| crystal | symmetry | theory | result | measured |
|---|---|---|---|---|
| tetragonal Rb4W4O13 | P4/mmm | r2SCAN | modulus of elasticity in shear 57 GPa; modulus of elasticity 149 GPa | - |
| cubic ScAuGe | F-43m | HSE06 | calculated band gap 0.5 eV | - |
| cubic BVO | P2_13 | r2SCAN | volumetric mass density 6.26 g/cc; energy of cohesion 5.16 eV atom⁻¹ | BiVO4 (pucherite, Pbcn): density = 6.63 g/cm³ (calculated from unit cell, X-ray) |
| triclinic Sc11Nb3O24 | P1 | r2SCAN | modulus of elasticity in shear 81 GPa; modulus of elasticity 212 GPa | - |